## Ti6Al2O (space group Fm-3m), neutral Ti vacancy, 36-atom cell
hybrid DFT (HSE06) results
theoretical energy of the lowest unoccupied state relative to the highest occupied state: 0.000 eV

## Co8Sn (space group I4/mmm), (100) surface, 11.3 Å film
hybrid DFT (HSE06) results
remark: doubtful: the run may have ended in a false, metastable or unconverged electronic or spin state
DOS within ~0.2 eV of E_F: 0.230 states/eV per atom
spin polarisation near the Fermi level: -3.17 %
largest local magnetic moment (spin contribution): 2.222 Bohr magnetons

## Tl2Cu2SnSe4 (space group Fmm2), (110) surface, 4.0 Å film
hybrid DFT (HSE06) results
ionization potential: 5.7 eV

## Sc5Pd4Au (space group P4/mmm), (110) surface, 9.2 Å film
r²SCAN+SOC results
DOS within ~0.2 eV of E_F: 0.637 states/eV per atom

## rhombohedral Cu5Pt3 (space group R-3m, No. 166), neutral platinum on the copper site (site 1 of 3), in the copper-rich limit, using a cell of 32 atoms
SOGGA results
remark: doubtful: it includes the strain energy of another functional's geometry
formation energy E_f: 0.2 eV

## tetragonal GaPtSi (space group P4/nmm, No. 129), neutral platinum on the silicon site, 24-site supercell, all Δμ = 0 relative to the elemental phases
MS0 results
remark: doubtful: it includes the strain energy of another functional's geometry
formation energy E_f: 0.8 eV

## tetragonal CrMoV2 (space group P4/mmm, No. 123), (110) surface, d_slab = 6.3 Å
hybrid DFT (HSE06) results
theoretical bandgap: 0.0 eV

## ScIn6GaN8 (space group Pm), neutral In vacancy (site 5 of 6), 32-atom cell
hybrid DFT (HSE06) results
average outward movement of the atoms coordinating the defect site: 0.206 Å
largest host-atom relaxation distance: 0.316 Å

## orthorhombic Al3Ir2La (space group Cmcm, No. 63), (110) surface, d_slab = 12.3 Å
DFT (PBEsol) results
theoretical bandgap: 0.0 eV

## In2GaAl2As5 (space group Imm2), (010) surface, 4.1 Å film
hybrid DFT (HSE06) results
specific surface energy: 0.5 J m⁻²

## triclinic ZnCd5S2Te4 (space group P1, No. 1)
DFT (r2SCAN) results
a-axis lattice constant: 4.427 Å
b-axis length: 7.697 Å
cell parameter along the c axis: 11.62 Å

## cubic AgMgSr2 (space group Fm-3m, No. 225), lanthanum-for-strontium substitution, substituted fraction x = 1/16
hybrid DFT (HSE06) results
DOS within ~0.4 eV of E_F: 0.708 states/eV per atom

## monoclinic Hf4CN3 (space group C2/m, No. 12), neutral vacancy on the nitrogen sublattice (site 1 of 4), 48 atoms/cell
DFT (r2SCAN) results
average outward movement of the atoms coordinating the defect site: 0.038 Å
largest host-atom relaxation distance: 0.048 Å

## tetragonal InCu2BS4 (space group I-4, No. 82), antimony-for-sulfur substitution, substituted fraction x = 1/20
PBE0 results
remark: doubtful
theoretical largest E_g near the Fermi energy: 1.447 eV

## tetragonal Pt12TaSc3 (space group P4/mmm, No. 123), neutral vacancy on the platinum sublattice (site 1 of 5), 32 atoms/cell
r²SCAN+D3(BJ) results
DOS within ~0.4 eV of E_F: 0.423 states/eV per atom

## tetragonal Mn2BaGe2 (space group I4/mmm, No. 139), yttrium-for-barium substitution, substituted fraction x = 1/5
DFT (PBEsol) results
ΔE_sub: -0.1 eV

## rhombohedral Fe3Ti2Sb2 (space group R3m, No. 160), (11-20) surface, d_slab = 4.2 Å
DFT (PBEsol) results
ionization potential: 4.2 eV

## hexagonal Ni13Ti3 (space group P-6m2, No. 187)
BEEF-vdW results
remark: doubtful: it includes the strain energy of another functional's geometry
E_f: -0.3 eV per atom

## tetragonal Al5CuNi3Ir (space group P4mm, No. 99), (110) surface, d_slab = 8.2 Å
DFT (r2SCAN) results
mean nearest-neighbour distance: 2.458 Å
separation of the film's two opposite outermost atomic planes: 6.608 Å
minimum atomic pair distance r_min: 2.371 Å

## TaVMoC2 (space group R3m), (11-20) surface, 6.0 Å film
DFT (PBEsol) results
theoretical bandgap: 0.0 eV

## monoclinic GaB3N2P2 (space group Cm, No. 8), indium-for-gallium substitution (3-fold site), substituted fraction x = 1/4
DFT (LDA) results
DOS within ~0.4 eV of E_F: 0.098 states/eV per atom

## Cu2GeS3 (space group Imm2)
HSE12s results
remark: doubtful: the average over energy may be far from the value at the Fermi level itself, and can even change the other way
DOS within ~0.4 eV of E_F: 0.006 states/eV per atom

## KTaO3 (space group Pm-3m), W substituting for Ta, 1 in 8
BEEF-vdW results
remark: doubtful
total spin magnetic moment of the cell: 0.332 Bohr magnetons
largest local magnetic moment (spin contribution): 0.078 Bohr magnetons

## TiAl6 (space group C2/m), neutral Ti vacancy, 56-atom cell
DFT (r2SCAN) results
average outward movement of the atoms coordinating the defect site: 0.000 Å
largest host-atom relaxation distance: 0.067 Å

## rhombohedral Ga4Cu2NiSr (space group R-3m, No. 166), (10-10) surface, d_slab = 4.7 Å
DFT (PBEsol) results
specific surface energy: 1.0 J m⁻²

## Ag2TeI4 (space group I4/m), (100) surface, 8.0 Å film
hybrid DFT (HSE06) results
theoretical bandgap: 2.2 eV

## WMoS3Se (space group P-6m2), V substituting for W (site 2 of 2), 1 in 6
rVV10 results
ΔE_sub: -0.2 eV

## orthorhombic BiAu2In (space group Pmmn, No. 59), cadmium-for-indium substitution, substituted fraction x = 1/8
DFT (r2SCAN) results
DOS within ~0.4 eV of E_F: 0.365 states/eV per atom

## trigonal ZrLi2F6, (10-11) surface, d_slab = 6.3 Å
HISS results
theoretical lowest direct bandgap: 10.21 eV

## hexagonal AlTa3B8 (space group P6/mmm, No. 191)
DFT (r2SCAN) results
a-axis lattice constant: 3.045 Å
cell parameter along the c axis: 13.46 Å

## Sc2Ni (space group Fd-3m)
TM results
remark: doubtful: it includes the strain energy of another functional's geometry
E_f: -0.3 eV per atom

## hexagonal Sn3Cu2 (space group P6_3/mmc, No. 194)
DFT (PBEsol) results
DOS within ~0.4 eV of E_F: 0.401 states/eV per atom